DFT results

antifluorite Rh2P(100) with a rock-salt NdTe(100) overlayer / r2SCAN+rVV10 / interfacial work of separation 2.56 J m-2 / minimum atom–atom distance between film and substrate 2.52 Å / contact potential difference -1.14 eV
monoclinic Al2O3(100) with an orthorhombic PtGe2(010) overlayer / r2SCAN+rVV10 (remark: this method failed a lab check: work of separation) / interfacial work of separation 0.358 J m-2
SnSe(100) [Pnma] with a cubic CuI(110) overlayer / r2SCAN+rVV10 / interfacial work of separation 0.272 J m-2 / minimum atom–atom distance between film and substrate 2.39 Å / interfacial dipole energy 0.759 eV
tetragonal MnF2(100) with a bcc Mo(100) overlayer / r2SCAN+rVV10 (remark: this method failed a lab check: work of separation) / interfacial work of separation 1.55 J m-2
tetragonal BaAl2Te4(100) with a hexagonal CdS(10-10) overlayer / r2SCAN+rVV10 / interfacial work of separation 0.309 J m-2 / minimum atom–atom distance between film and substrate 3.05 Å / interfacial dipole energy 0.383 eV
tetragonal ZrO2(100) with a tetragonal CuBSe2(103) overlayer, fit 2 / r2SCAN+rVV10 / interfacial work of separation 0.697 J m-2 / minimum atom–atom distance between film and substrate 1.83 Å / interfacial dipole energy 1.25 eV
zircon-type CaCrO4(100) with a rhombohedral GeSb2Te4(0001) overlayer / r2SCAN+rVV10 / interfacial work of separation 0.309 J m-2 / minimum atom–atom distance between film and substrate 3.07 Å / interfacial dipole energy -0.671 eV
tetragonal Ga2AsP(100) [zincblende (110)] with a bcc Nb(110) overlayer / r2SCAN+rVV10 (remark: this method failed a lab check: work of separation) / interfacial work of separation 2.72 J m-2